Simulation summary

SiO₂(101) surface (α-cristobalite) bearing 4.9 OH/nm² as single silanols, reaction O-Fe(iPr-amd)* + NH3 → O-Fe(NH2)* + HiPr-amd (co-reactant's ligand exchange; following O-H* + Fe(iPr-amd)2 → O-Fe(iPr-amd)* + HiPr-amd; the grafted Fe is bonded to one O and one OH of the surface; iPr-amd = N,N'-diisopropylacetamidinato), cell cross-section 1.63 nm² parallel to the surface
functional: transition-state theory on rev-vdW-DF2//r2SCAN+rVV10
remark: r2SCAN+rVV10 missed its lab check on barriers; the products lie above the transition state
base-10 logarithm of the rate constant (s⁻¹) at 300 °C, with the adsorbed state as the initial state: 6.7
base-10 logarithm of the rate constant (s⁻¹) at 400 °C, with the adsorbed state as the initial state: 7.5

N-vacancy–2H complex near the interface of a Si₃N₄ overlayer on the polar Al₀.₂₅Ga₀.₇₅N faces, cation-polar (0001) Al₀.₂₅Ga₀.₇₅N/Si₃N₄ interface #1, site 1.4 Å into Al₀.₂₅Ga₀.₇₅N
functional: hybrid DFT (HSE06)
remark: one site in one model; the passivant doesn't stay bonded at the defect; its depth differs with its charge
total spin magnetization in charge state +3: 0.00 μB

α-Ga₂O₃ (R-3c) containing 1.3×10²¹ cm⁻³ substitutional Ti on Ga sites (3.12% site fraction), dopants neutral and periodically arranged, cell fixed at undoped r2SCAN, Wyckoff site symmetry 1, no SOC
functional: HSE06 on r2SCAN geometries
remark: not checked against measurements; another form is close in energy, and other methods may prefer it
E − E_VBM of the second-lowest majority-spin Ti d level in the conduction band, band average: 8.18 eV
bottom of the second-lowest majority-spin titanium d level in the conduction band above the valence band edge: 8.12 eV
top of the next-to-lowest majority-spin-channel Ti d band inside the conduction band, referenced to the VBM: 8.24 eV
titanium (Ti) d level filling, second-lowest majority-spin level in the conduction band: 0.0 %
percentage of the second-lowest majority-spin Ti d level in the conduction band residing on the Ti atom: 34 %

(1̄11)-oriented monoclinic HfO₂ with a hydroxylated surface holding 2.3 terminal OH, 2.3 bridged OH and 2.3 H₂O per square nanometre, C atom (in C4H10AlO; bonded to H, O and 2 C) of the adsorbed product of the step O-H* + AlMe2(OiPr) → O-AlMe(OiPr)* + CH4, coverage = 0.76/nm2
functional: PBEsol ΔSCF on r2SCAN+rVV10 geometries
remark: its lab check passed, but had no case like this; the product may have lower forms
E_B(C 1s) (adsorbate-free surface E_vac = 0, calibrated to one experimental line): 291.40 eV

elementary step Al(CH₃)F₂* → Al(CH₃)F* + F* at the Al/Ru-terminated (110) surface of RuAl
functional: r2SCAN+rVV10//rev-vdW-DF2
remark: the same calculation in rev-vdW-DF2 missed its lab check; the slab's lower magnetic state isn't used; the top lies below the separated reactants or products
activation energy (E_a) relative to the adsorbed reactant state: 0.45 eV
transition-state energy relative to the gas-phase reactant: -1.55 eV

SiCl₄(ad) → SiCl₃(ad) + Cl(ad) on Co/Si-terminated CoSi(100) precovered with PF₃ at 3.4 × 10¹⁴ cm⁻², 1.17 nm² of surface per periodic cell
functional: harmonic transition-state theory on optB88-vdW//rev-vdW-DF2
remark: the same calculation in rev-vdW-DF2 missed its lab check on clean surfaces' barriers; any barrier to entering the layer is left out; DFT didn't follow the whole path; may be too fast, as any rise to the separated fragments isn't counted
base-10 logarithm of the reaction probability per incident gas molecule at 300 °C, if not blocked by the layer: -1.6

dimerized Ge(100) (2×1) with a monolayer of H, one on each dimer atom, Ru atom (in HO3Ru; bonded to 3 O, and to 2 Ge of the surface) of reacted RuO4 (split into GeHO3Ru (with GeH from the slab, on Ge) and O (on Ge)), coverage = 0.78/nm2
functional: r2SCAN on r2SCAN+rVV10 geometries
remark: other products may be lower
ground-state q_Bader(Ru): 1.13 e

a single Mg adatom at a B step (with a triangular microfacet) of Pd(111)
functional: RPBE
remark: the same calculation in r2SCAN+rVV10 missed its lab check on metal adatoms; the slab's magnetism may be an artefact
adatom binding energy at the foot of the step, relative to the free atom (negative if bound): -2.891 eV